DFT results

(100) monoclinic AlGe2SnY2 surface [#12], 15.6 Å thick film; AM05; work function 2.50 eV
orthorhombic ordered Mg0.5Zn0.5O [#26], neutral O monovacancy (V_{O}) (site 1 of 2), relative to the pure elements, supercell of 32 atoms; DFT (PBEsol); formation energy 4.78 eV
SnGeSi4O12 [C2]; rigid-ion Morse (force field); bulk modulus 30 GPa
hexagonal C2N3Nb5 [#187], substitutional Cl on the C site (Cl_{C}), 1 out of 8; DFT (PBE); density of states within about 0.4 eV of the Fermi level 0.343 states/eV per atom
(110) beta-mercuric sulfide surface [#216], 10.4 Å thick film; DFT (r2SCAN); electron affinity 4.99 eV
rhombohedral silver hydrogen fluoride [#166]; PET-MAD-S 1.6 (machine-learned potential); volume 13.8 Å³/atom
orthorhombic stannous oxide [#31], atomically thin sheet, 3-layer slab; CHGNet 0.3.0+D3(BJ) (machine-learned potential); cleavage energy 0.35 J/m2
(100) tetragonal NZr2 surface [#136], 8.1 Å thick film; DFT (r2SCAN); work function 3.33 eV
orthorhombic Ag3Sn; r²SCAN+rVV10; density of states within about 0.2 eV of the Fermi level 0.256 states/eV per atom
β-MoB2 [R-3m]; DFT-LDA (remark: doubtful: it includes the strain energy of another functional's geometry); formation energy -0.49 eV/atom [experimental value: MoB2 (hexagonal, P6/mmm): formation enthalpy = -96.2 kJ/mol (298 K)]
(110) zinc blende gallium(III) phosphide surface, 7.8 Å thick film; DFT (r2SCAN); electron affinity 4.08 eV [experimental value: electron affinity = 3.45 eV (single crystal, (110) face, cleaved surface, approximate preliminary value, photoemission)]
Mg4Se3Te [Cm], (010) surface, 8.6 Å film; DFT (PBEsol); electron affinity 3.51 eV